crystal & space group & case & theory & remark & surface energy per unit area [J m⁻²] \\
\hline
YZrRe$_{3}$Os & R3m & (21$\bar{3}$1) facet & DFT (r2SCAN) & - & 2.59 \\
Er$_{2}$Pd$_{2}$O$_{7}$ & Fd$\bar{3}$m & (111) facet & DFT (r2SCAN) & may be polar & 1.66 \\